With rev-vdW-DF2 on r2SCAN+rVV10 geometries, we obtain for the reaction P=O + H2 → P(H)-OH of one molecule with one P=O bond in amorphous phosphosilicate with a 1:8 phosphorus-to-silicon atom ratio (represented by Si₃₂P₄O₇₄) (at one 1.45 Å bond picked for a low product, with the attacked P bonded to 4 O, and the double bond's O to 1 P) (remark: barely checked against measurements; the glass is a bond-switching model; other bonds change too; probably about 0.2 eV too low, to judge by coupled cluster on molecules; the highest of 2 saddles; a higher saddle may lie on the way) an E_TS (vs. free gas + empty glass) of 1.67 eV and a transition-state energy above the molecule's lowest state beside the bond of 1.76 eV. With rev-vdW-DF2 on r2SCAN+rVV10 geometries, we obtain for the reaction La-O + NH3 → La-NH2 + H-O of one molecule with one La-O bond in amorphous La2Si2O7 (at one 2.36 Å bond picked for a low transition state, with the attacked La bonded to 7 O, and the leaving O to 3 La at angles of 109° and 110° to the bond) (remark: barely checked against measurements; a learned potential made the glass; other bonds change too; probably about 0.2 eV too low, to judge by coupled cluster on molecules; the search is unsure in glasses with a metal; the attacked bond doesn't fully break) an E_TS (vs. free gas + empty glass) of 0.39 eV and a transition-state energy above the molecule's lowest state beside the bond of 0.25 eV. Calculations on the reaction Al-O + HCl → Al-Cl + H-O of one molecule with one Al-O bond in amorphous Al2SiO5 (at one 1.75 Å bond picked as typical, with the attacked Al bonded to 4 O, and the leaving O to 1 Si and 2 Al at angles of 116° and 150° to the bond) with rev-vdW-DF2 on r2SCAN+rVV10 geometries (remark: barely checked against measurements; a learned potential made the glass; probably about 0.2 eV too low, to judge by coupled cluster on molecules; the search is unsure in glasses with a metal; the attacked bond doesn't fully break; a higher saddle may lie on the way) yield an E_TS (vs. free gas + empty glass) of 4.01 eV and a transition-state energy above the molecule's lowest state beside the bond of 0.49 eV. With rev-vdW-DF2 on r2SCAN+rVV10 geometries, we obtain for the reaction S-S + CH3OH → S-OCH3 + H-S of one molecule with one S-S bond in non-crystalline GeS₂ (at one 2.06 Å bond picked for a low transition state, with the attacked S bonded to 1 S and 1 Ge, and the leaving S to 1 S and 1 Ge at an angle of 93° to the bond) (remark: barely checked against measurements; a learned potential made the glass; other bonds change too; probably about 0.2 eV too low, to judge by coupled cluster on molecules; the highest of 2 saddles; a higher saddle may lie on the way) an E_TS (vs. free gas + empty glass) of 2.06 eV and a transition-state energy above the molecule's lowest state beside the bond of 2.24 eV. With r2SCAN on r2SCAN+rVV10 geometries, we obtain for the reaction Y-O + NH3 → Y-NH2 + H-O of one molecule with one Y-O bond in non-crystalline Y₂Si₂O₇ (at one 2.3 Å bond picked as typical, with the attacked Y bonded to 7 O, and the leaving O to 4 Y at angles of 98°, 105° and 125° to the bond) (remark: barely checked against measurements; a learned potential made the glass; other bonds change too; probably about 0.2 eV too low, to judge by coupled cluster on molecules; the search is unsure in glasses with a metal; the attacked bond doesn't fully break) an E_TS (vs. free gas + empty glass) of 2.72 eV and a transition-state energy above the molecule's lowest state beside the bond of 2.78 eV. With rev-vdW-DF2 on r2SCAN+rVV10 geometries, we obtain for the reaction Ge-Se + H2 → Ge-H + H-Se of one molecule with one Ge-Se bond in non-crystalline GeSe (mean over 3 typical bonds) (remark: barely checked against measurements; a learned potential made the glass; probably about 0.2 eV too low, to judge by coupled cluster on molecules; many such bonds gave no path; at some sites the attacked bond doesn't fully break; at some sites it includes a lasting rearrangement of the glass) an E_TS (vs. free gas + empty glass) of 1.77 eV. With r2SCAN on r2SCAN+rVV10 geometries, we obtain for the reaction Si-N + H2 → Si-H + H-N of one molecule with one Si-N bond in amorphous hydrogenated silicon carbonitride (a-SiCN:H) containing 21 at.% hydrogen (Si₄₆N₃₂C₂₆H₂₈ model) (at one 1.87 Å bond picked for a low transition state, with the attacked Si bonded to 3 N and 1 C, and the leaving N to 3 Si at angles of 108° and 133° to the bond) (remark: barely checked against measurements; the glass is a bond-switching model; this glass's gap and easiest reactions may be those of defects; probably about 0.2 eV too low, to judge by coupled cluster on molecules) an E_TS (vs. free gas + empty glass) of 1.27 eV and a transition-state energy above the molecule's lowest state beside the bond of 0.18 eV. Calculations on the reaction Hf-O + CH3OH → Hf-OCH3 + H-O of one molecule with one Hf-O bond in non-crystalline HfSiO₄ (at one 2 Å bond picked for a low transition state, with the attacked Hf bonded to 6 O, and the leaving O to 1 Si and 1 Hf at an angle of 164° to the bond) with r2SCAN on r2SCAN+rVV10 geometries (remark: barely checked against measurements; a learned potential made the glass; other bonds change too; probably about 0.2 eV too low, to judge by coupled cluster on molecules; the search is unsure in glasses with a metal) yield an E_TS (vs. free gas + empty glass) of -0.22 eV.